Crystal, Space group, System, Functional, Result
cobalt silicide (Co3Si), No. 194, +3% uniaxial strain along [0001], r²SCAN, DOS within ~0.2 eV of EF 0.931 states/eV per atom; strain energy per atom 12.55 meV per atom; tension-positive uniaxial stress 12.85 GPa
Pd-Fe-Ni compound Pd4FeNi4, No. 139, -, HSE, net magnetic moment μ 0.90 μB/atom